Simulation summary

Calculations on the H3O⁺-assisted cleavage of the Si–N bond of SiF3-N(SiH3)2 (a Si3N4 model cluster) by H3PO4 in water (reactants plus 3 explicit H2O, preformed etchant complex conc. 1 M, associative mechanism) with ωB97M-V/C-PCM//B3LYP-D4 (remark: this method missed its lab check; ωB97M-V's Si-N barriers are far below those from measured etch rates) yield a Gibbs energy barrier at 25 °C (largest rise from the reactants or any minimum reached first) of 54.0 kJ/mol and a log10 of the Eyring rate per bond in s⁻¹ (25 °C, 1 mol/L of preassociated etchant) of 3.3.
Calculations on HF2⁻-induced splitting of GeH2(SiH3)-SiH3 (SiGe model cluster) at its Ge–Si bond under aqueous conditions (microsolvated by 4 additional H2O, c(etchant) = 1 mol/L, direct path without an adduct) with LC-ωPBE-D3(BJ)/SMD//B3LYP-D4 (remark: this method missed its lab check; ωB97M-V's barriers for Ge and SiGe are far above those from measured etch rates) yield a Gibbs energy barrier at 25 °C (largest rise from the reactants or any minimum reached first) of 166.6 kJ/mol and a log10 of the Eyring rate per bond in s⁻¹ (25 °C, 1 mol/L of etchant) of -16.4.
Calculations on aqueous-phase scission of the tantalum–oxygen bond in TaO(OH)2-OTaO(OH)2 (a molecular model for Ta2O5) by the F⁻ ion (explicit solvation by 4 further H2O, 1 mol dm⁻³ etchant, mechanism in which the metal first coordinates the new ligand) with ωB97M-V/C-PCM//B3LYP-D4 (remark: this method missed its lab check; the metal has fewer neighbors than in many solids, so may react far more easily than its film; the metal may hold too few waters; ωB97M-V's barriers on metals are below measured ones; forms with a further bridge, which can be much lower, were left out) yield a Gibbs energy barrier at 25 °C (largest rise from the reactants or any minimum reached first) of 71.4 kJ/mol and a log10 of the Eyring rate per bond in s⁻¹ (25 °C, 1 mol/L of etchant) of 0.3.
With r²SCAN-D4/SMD//B3LYP-D4, we obtain for the aqueous oxidation of the Si-Si bond of SiH2(SiH3)-SiH3 (a cluster model of silicon) by H2O2 with NH3 (3 further explicit waters, etchant at 1 mol/L, its parts already together, an alternative to the lowest path found, multistep oxidation) (remark: this method missed its lab check; rough, as a constrained structure stands in for a saddle) a Gibbs energy barrier at 25 °C (largest rise from the reactants or any minimum reached first) of 49.4 kJ/mol.
With ωB97M-V/C-PCM//B3LYP-D4, we obtain for the aqueous oxidation of the Si-Ge bond of SiH2(OH)-GeH3 (a cluster model of SiGe) by H2O2 with HCl (3 further explicit waters, etchant at 1 mol/L, its parts already together, multistep oxidation) (remark: this method missed its lab check; ωB97M-V's barriers for Ge and SiGe are far above those from measured etch rates) a Gibbs energy barrier at 25 °C (largest rise from the reactants or any minimum reached first) of 85.5 kJ/mol and a log10 of the Eyring rate per bond in s⁻¹ (25 °C, 1 mol/L of preassociated etchant) of -2.2.
With PBE0-D3(BJ)/SMD//B3LYP-D4, we obtain for the aqueous oxidation of the Si-Si bond of Si(SiH3)(OH)2-SiH3 (a cluster model of silicon) by HO2⁻ (no further explicit waters, etchant at 1 mol/L, an alternative to the lowest path found, multistep oxidation) (remark: this method missed its lab check; with so few waters the barrier may be far off) a Gibbs energy barrier at 25 °C (largest rise from the reactants or any minimum reached first) of 37.7 kJ/mol.
With ωB97M-V/SMD//B3LYP-D4, we obtain for neutral Ti–O bond hydrolysis in Ti(OH)3–OTi(OH)3 (TiO2 cluster model) in water (1 extra explicit H2O, pure water, hydrolysis) (remark: this method missed its lab check; the metal has fewer neighbors than in many solids, so may react far more easily than its film; the metal may hold too few waters; ωB97M-V's barriers on metals are below measured ones; forms with a further bridge, which can be much lower, were left out) a Gibbs energy barrier at 25 °C (largest rise from the reactants or any minimum reached first) of 43.7 kJ/mol and a log10 of the Eyring rate per bond in s⁻¹ (25 °C, in pure water) of 5.1.
Calculations on the aqueous cleavage of the Si-Si bond of SiH(SiH3)2-SiH3 (a cluster model of silicon) by OH⁻ (2 further explicit waters, etchant at 1 mol/L, associative path) with DLPNO-CCSD(T)/CBS//B3LYP-D4 plus ωB97M-V/SMD solvation (remark: this method missed its lab check) yield a Gibbs energy barrier at 25 °C (largest rise from the reactants or any minimum reached first) of 54.5 kJ/mol and a log10 of the Eyring rate per bond in s⁻¹ (25 °C, 1 mol/L of etchant) of 3.2.
Calculations on the aqueous cleavage of the Si-Si bond of SiHF-Si on an edge of a ten-atom silicon cage capped with H, as on a (100) face (a cluster model of silicon), by water (helped by H3PO4) (associative attack at 1 molar etchant, with 3 more water molecules included explicitly) with PBE0-D3(BJ)/SMD//B3LYP-D4 (remark: this method missed its lab check) yield a Gibbs energy barrier at 25 °C (largest rise from the reactants or any minimum reached first) of 85.3 kJ/mol and a log10 of the Eyring rate per bond in s⁻¹ (25 °C, 1 mol/L of etchant) of -2.1.
Calculations on the aqueous cleavage of the Si-Cl bond of Si(SiH3)3-Cl (a cluster model of silicon after a halogen's etch) by HO2⁻ (keeping its O-O bond) (3 further explicit waters, etchant at 1 mol/L, associative path) with LC-ωPBE-D3(BJ)/SMD//B3LYP-D4 (remark: this method missed its lab check; rough, as its top isn't a saddle) yield a Gibbs energy barrier at 25 °C (largest rise from the reactants or any minimum reached first) of 19.3 kJ/mol and a log10 of the Eyring rate per bond in s⁻¹ (25 °C, 1 mol/L of etchant) of 9.4.
Calculations on Si(OH)3-H + H3O⁺(aq) (acid hydrolysis, Si–H cleavage) (associative attack at 1 molar etchant, with 3 more water molecules included explicitly) with ωB97M-V/SMD//B3LYP-D4 (remark: this method missed its lab check; probably too high, as the hydronium must stay beside the bond) yield a Gibbs energy barrier at 25 °C (largest rise from the reactants or any minimum reached first) of 121.0 kJ/mol, a log10 of the Eyring rate per bond in s⁻¹ (25 °C, 1 mol/L of etchant) of -8.4 and a log10 of the second-order Eyring rate constant per bond in L mol⁻¹ s⁻¹ (25 °C, dilute limit) of -8.4.
With ωB97M-V/C-PCM//B3LYP-D4, we obtain for HF2⁻-induced splitting of SiH2(GeH3)-GeH3 (SiGe model cluster) at its Si–Ge bond under aqueous conditions (associative attack at 1 molar etchant, with 2 more water molecules included explicitly) (remark: this method missed its lab check; ωB97M-V's barriers for Ge and SiGe are far above those from measured etch rates) a Gibbs energy barrier at 25 °C (largest rise from the reactants or any minimum reached first) of 83.6 kJ/mol and a log10 of the Eyring rate per bond in s⁻¹ (25 °C, 1 mol/L of etchant) of -1.9.